First-principles data

formula  symmetry  case  theory  remark  result
AlN (aluminum nitride)  -  vacant nitrogen site, charge +3, atom: Al with 4 N at 1.83 to 2.20 Å and 3 Al at 2.64 Å, 2.6 Å from the defect  r²SCAN  -  ground-state partial charge on aluminum from Bader analysis 2.37 e; defect-induced change in the Bader charge on aluminum -0.03 e
orthorhombic HfO₂ (hafnium oxide)  Pca2₁, No. 29  argon hopping between interstitial positions, path: the lowest for long-range travel along one line, charge 0  HSE06  not checked against measurements  barrier height for migration 1.56 eV; migration volume ΔV_m = ∂E_m/∂P 0.5 Å3; slope of migration energy vs. tensile biaxial strain in the (001) plane 92 meV/%; dE_m/dε (uniaxial stress ∥ [100], tensile ε > 0) 66 meV/%
electron-impact dissociative attachment of SiOCl gas forming SiCl and O⁻  -  -  B2GP-PLYP-D3(BJ)//ωB97X-D3(BJ)  not checked against measurements  E_th (thermochemical, 0 K) 4.22 eV
intermediate in the gas-phase addition of BCl₃ to WOCl₄ to form W(BCl₂O)Cl₅  -  singlet, with both the old and the new bonds  ωB97X-D3(BJ)  -  S − ΣS(free reactants) at 298 K, 1 bar -173.7 J/(mol K); Hirshfeld charge of the first reactant fragment 0.12 e
the gas-phase reaction IrCp(chd) → Ir(chd) + Cp  -  chd: 1,3-cyclohexadiene  a collision-limit estimate on PBE0-D3(BJ)  not checked against measurements  upper limit of log10 k∞ (k∞ in s⁻¹) at 200 °C -36.4; upper limit of log10 k∞ (k∞ in s⁻¹) at 300 °C -26.3; upper limit of log10 k∞ (k∞ in s⁻¹) at 400 °C -19.3
intermediate species in the vapor-phase ligand exchange of TaF₅ with Al(C₂H₅)₃ producing Ta(C₂H₅)F₄ and Al(C₂H₅)₂F  -  singlet, with both the old and the new bonds  PBE0-D3(BJ)//ωB97X-D3(BJ)  not checked against measurements  298 K enthalpy referenced to the isolated reactants -106.2 kJ/mol
clean Mo(110)  -  Mo(CO)6 adsorbed on a full inhibitor layer of benzotriazole (bound by benzotriazole → C6H5N3*; 2.0 per nm²), less one molecule per cell,, 1.54 nm² cell, gas at 10 Pa  transition-state theory on r2SCAN+rVV10  not checked against measurements; the adsorbed molecule has taken so much charge that it has all but reacted; with estimated vibrations  log10 of the equilibrium fractional coverage by the intact molecule at 250 °C, ignoring reactions 0.0
(0001) face of beta-Si₃N₄ carrying 6.0 NH₂ sites and 6.0 NH sites per nm²  -  band of the rock of NH2 bonded to Si (mixed with the Si-N stretch of NH2 bonded to Si; motion of the slab's own bonds; the higher in wavenumber of 2 such; 6 modes per cell) at the reacting site after the step N-MoF5* + NH3 → N-MoF4(NH2)* + HF (earlier: MoF6 binds at N-H and loses F as HF; one surface proton had also moved), 1.5 nm² cell  r2SCAN+rVV10  such values missed their lab check in r2SCAN+rVV10; the product may have lower forms; less sure, as it couples to atoms that were held  lowest harmonic frequency in the band 853 1/cm; position of the band's highest-lying mode in the harmonic approximation 903 1/cm
the reaction H2O* + I* → HI* + OH* on Ru(0001)  -  -  RPBE//rev-vdW-DF2  not checked against measurements  Δ_rE for separately adsorbed species 1.96 eV
amorphous indium zinc oxide with an atomic In:Zn ratio of 1:3  -  Zn atom (neighbours O at 1.79, 1.92 and 1.98 Å; nearest metal Zn at 2.58 Å; 2.53 Å from the defect) at an O vacancy (charge +2; the missing O was bonded to 4 Zn; nearest metals Zn at 2.4 Å, Zn at 2.5 Å, Zn at 2.5 Å, Zn at 2.6 Å and Zn at 2.8 Å)  HSE06 on r2SCAN geometries  such values missed their lab check; a learned potential made the glass  nuclear quadrupole coupling constant C_Q of ⁶⁷Zn 51.2 MHz; EFG asymmetry parameter η 0.80
electron-impact cracking of IrOI₂ gas to IrOI⁺ + I + 2e⁻  -  -  r2SCAN-D4//ωB97X-D3(BJ)  not checked against measurements; includes a large, rough spin-orbit shift; a ground state's spin is unsure  E_th (thermochemical, 0 K) 11.58 eV
clean, distorted cubic TaN(100) surface  -  Si atom (in C6H15NSi; bonded to H and N, and to N and 3 Ta of the surface) of reacted SiH3(NiPr2) (split into C6H16NSi (on N and Ta) and H (on Ta)), coverage 0.65 per nm²  PBEsol ΔSCF on r2SCAN+rVV10 geometries  its lab check passed, but had no case like this; the thin slab distorts; the surface is metastable, as it has a lower form; the slab is probably too thin, so it may be 0.4 eV off; other products may be lower  Si 2p3/2 BE (vs. E_F, one-point calibration to experiment) 100.59 eV
amorphous indium zinc oxide with an atomic In:Zn ratio of 1:5  -  Zn atom (bonded to 5 O; 2.54 Å from the defect) at interstitial H (charge -1; as a hydroxyl; nearest metals Zn at 2.4 Å, Zn at 2.5 Å, Zn at 2.5 Å, Zn at 2.5 Å and Zn at 2.6 Å)  LAK on r2SCAN geometries  such values missed their lab check; a learned potential made the glass; it may ionize in a larger cell; metals trap two of the electrons, and in HSE06 such forms are almost never as stable as charge +1  nuclear quadrupole coupling constant C_Q of ⁶⁷Zn 25.6 MHz
tetragonal ZrSiO₄ (zirconium silicate)  I4₁/amd, No. 141  vacant zirconium site, charge -3, spin 1/2, about Cs symmetry, nucleus: O with 1 Si at 1.63 Å and 2 Zr at 2.13 to 2.32 Å, 2.86 Å from the atom with the most spin, mean of 2 alike  HSE06  this charge is never the stable one; the state is in doubt  ¹⁷O A-tensor eigenvalue of smallest magnitude -0.21 MHz; oxygen-17 hyperfine interaction tensor eigenvalue with the middle absolute value -0.33 MHz; oxygen-17 hyperfine interaction tensor eigenvalue farthest from zero -11.0 MHz; core-polarisation term of the isotropic ¹⁷O HFCC 2.70 MHz
layered hexagonal (held flat) GaN with Sc on 41.7% of the cation sites  -  clamped to the wurtzite phase's (0001) plane at -3% biaxial strain, one quasi-random Ga28Sc20N48 cell  LDA  not checked against measurements  a-axis lattice constant 3.204 angstrom; c 4.933 angstrom
beta-gallium oxide  -  oxygen-site tellurium, on the O site with 3 Ga neighbours at a mean 1.91 Å, net spin 1 μB at charge +1 and 0 μB at charge 0  r²SCAN  one charge is never the lowest (negative U); such barriers missed their lab check, and real ones can be far lower  classical e⁻ capture barrier (CCD curve crossing, q_initial = +1) 0.11 eV; Marcus-theory energy barrier to electron capture, initial charge +1 0.14 eV
ligand exchange [As(OH)₃] + C₆H₆O₂ → [As(C₆H₄O₂)(OH)] + 2 H₂O in water  -  ligand, in any protonation state: catecholate  PBE0-D3(BJ)/SMD//B3LYP-D4 with 12 explicit outer waters  not checked against measurements, and ωB97M-V/SMD's mean absolute error on binding constants is 1.8 log units; a structure keeps a stray imaginary mode  common logarithm of the reaction equilibrium constant at 25 °C -1.4
amorphous In-Ga-Zn oxide (In:Ga:Zn = 3:1:1)  -  O atom (bonded to 4 In; 3.08 Å from the defect) at interstitial H (charge +1; as a hydroxyl; nearest metals In at 2.6 Å, In at 2.7 Å, Zn at 2.9 Å, In at 2.9 Å and In at 3.1 Å)  r²SCAN  such values missed their lab check; a learned potential made the glass  C_Q (e²qQ/h) of ¹⁷O -2.73 MHz; EFG asymmetry parameter η 0.59
InGaZnO₄ in a low-density amorphous state at 5.24 g/cm³  -  Ga atom (bonded to 5 O; to 4 O without the defect; 2.52 Å from the defect) at interstitial H (charge -1; as a hydroxyl; nearest metals Ga at 2.5 Å, Ga at 2.7 Å, In at 2.7 Å, Ga at 3.3 Å and Zn at 3.3 Å)  r²SCAN  not checked against measurements; a learned potential made the glass; metals trap two of the electrons, and in HSE06 such forms are almost never as stable as charge +1; includes a lasting rearrangement of the glass; without the cell's charged background, about 0.2 eV higher per unit of positive charge; with the core hole its sign may differ  initial-state gallium 1s core-electron binding energy minus its mean value in the film without defects -0.03 eV; initial-state Ga 1s core-level binding energy shift relative to the same atom in the defect-free structure -0.47 eV
isolated La⁰–Au⁰ atom pair  -  lowest electronic state found, relative to the separate atoms  scalar-relativistic Hartree-Fock  not checked against measurements  E_int at R = 1.5 Å 38.97 eV; E_int at R = 1.6 Å 25.76 eV; E_int at R = 1.8 Å 11.21 eV; E_int at R = 2 Å 4.695 eV; E_int at R = 2.2 Å 1.391 eV; E_int at R = 2.4 Å -0.279 eV
decomposition of adsorbed CHNH to adsorbed CH and adsorbed NH on the W(110) surface  -  -  rev-vdW-DF2  this method missed its lab check  activation energy (E_a) relative to the adsorbed reactant state 0.51 eV
amorphous gallium zinc oxide with an atomic Ga:Zn ratio of 1:5  -  O atom (bonded to 1 Ga and 2 Zn; 3.94 Å from the defect) at an O vacancy holding one H (charge +1; as H on metal; the missing O was bonded to 1 Ga and 2 Zn; nearest metals Ga at 1.9 Å, Zn at 2.0 Å, Zn at 2.6 Å, Zn at 2.8 Å and Zn at 2.9 Å)  HSE06 on r2SCAN geometries  such values missed their lab check; a learned potential made the glass; includes a lasting rearrangement of the glass  C_Q (e²qQ/h) of ¹⁷O 5.01 MHz
shorted parallel-plate capacitor made of (0001)-oriented WZ Al₀.₇₅Sc₀.₂₅N and (111)-oriented, nitrogen-terminated TaN electrodes  -  8 cation planes thick, ordered alloy with zigzag chains of the rarer cation, rock-salt TaN strained to fit the film, abrupt single-domain model  r2SCAN+rVV10  not checked against measurements; an electrode reconstructed  ratio of the out-of-plane polarization in the middle of the film to that of the bulk 102 %
OH⁻-induced Si–C bond scission in SiF₃–CH₃ (low-k OSG cluster model) in aqueous solution  -  6 further explicit waters, etchant at 1 mol/L, associative path  ωB97M-V/SMD//B3LYP-D4  this method missed its lab check  Gibbs energy of activation at 25 °C taken as the largest increase from the reactants or any preceding minimum 138.9 kJ/mol; log₁₀(k_TST/s⁻¹) per bond (25 °C, [etchant] = 1 M) -11.5; log10 k_Eyring (second order, per bond, k in L mol⁻¹ s⁻¹, dilute limit, 25 °C) -3.0
Pt_5 on clean β-Mo₂N(001)  -  unreacted with the surface  PBEsol  the same calculation in r2SCAN+rVV10 missed its lab check  energy of the heaped or upright form less the flat-lying form 1.27 eV
low quartz (silica)  -  pair made of oxygen-site nitrogen and the copper interstitial, charge +2, spin 1, about C1 symmetry, nucleus: O with 2 Si at 1.59 to 1.63 Å, 2.61 Å from the atom with the most spin  HSE06  -  p contribution to the site's PAW-sphere spin magnetisation 0.038 electrons
gas-phase dissociation MnCp2 → MnCp + Cp  -  -  PBE0-D3(BJ)//ωB97X-D3(BJ)  not checked against measurements; a ground state's spin is unsure  bond cleavage energy at 0 K 2.50 eV
Al(Me-amd)(CH₃)₂* dissociation into Al(Me-amd)(CH₃)* and CH₃* on Al/Co-terminated CoAl(110)  -  Me-amd: N,N'-dimethylacetamidinate  rev-vdW-DF2  this method missed its lab check; a bond is so stretched that an adsorbate may be little more than its pieces  activation energy (E_a) relative to the adsorbed reactant state 0.31 eV
H-terminated Si(001)-(2×1)  -  band of the rock of GeH2 bonded to two Si (one mode per cell) at the reacting site before the step H* + H* → H2(g) (with one atom from each of two neighbouring top atoms that aren't dimerised (GeH-H and GeH-H); each site atom also has an outer H), 2.4 nm² cell  r2SCAN+rVV10  not checked against measurements; this method's intensities are noisy on Si and Ge, and weak ones by twofold or more; less sure, as it couples to atoms that were held  infrared intensity I_⊥ (per cell, field perpendicular to the surface plane) 0.1 km/mol
wurtzite AlN containing 27.1 at.% scandium relative to total cations  -  (0001) film at +1% biaxial strain, one quasi-random Al35Sc13N48 cell  PBEsol  not checked against measurements  static k value perpendicular to the c-axis at fixed strain 9.82; low-frequency dielectric constant for E ∥ c, clamped cell 13.73
an O vacancy in amorphous In-Ga-Zn oxide (In:Ga:Zn = 5:1:3)  -  168-atom sample no. 5, Fermi level at the conduction band minimum, against ½O2  DD-PBE0  a learned potential made the glass; not checked against measurements; corrected for the glass's own relaxation  ΔE_f of the most stable configuration among the sites, q = 0 2.20 eV
CuAl2  I4/mcm  free-standing 1.84 nm thick (110) film, 17 atomic layers, both faces Al-terminated and cut 1.35 Å above the next Al layer, with 4.9 N atoms/nm² adsorbed in an ordered layer on the top face  PBEsol on rescaled r2SCAN geometries  -  density of states at the Fermi energy per conductor atom 0.330 states/(eV atom)